Computed values

Ba8Bi4O17 in Cm by r²SCAN+rVV10 -> formation energy -2.25 eV/atom
RaSiN$_2$ in Cmce by r2SCAN -> density 7.24 g/cm³, energy above competing phases -150 meV/atom, cohesive energy 5.19 eV/atom
NaBaP$_3$O$_9$ in P-1 by r²SCAN+rVV10 -> computed band gap 6.22 eV
super-tetragonal BiFeO$_3$ by r²SCAN+U -> magnetic moment 0.00 μB/atom [experiment: BiFeO3 (perovskite): saturation moment per atom 0.01 μB (in a saturating field, 5 K, weak ferromagnetism of canted antiferromagnet, epitaxial film, SQUID magnetometry)]
weberite-type Na$_2$Te$_2$O$_7$ by r²SCAN0 -> formation energy -1.36 eV/atom
Hf$_5$NbC$_6$ in C2/m by r2SCAN -> magnetic moment 0.00 μB/atom
Li2Fe5Si5O16 in P1 by r²SCAN+U (remark: the magnetic order is undecided) -> magnetic moment 0.14 μB/atom
Ho$_2$O$_2$Te in I4/mmm by GW (G0W0@HSE06) (remark: 4f levels left out) -> computed band gap 2.31 eV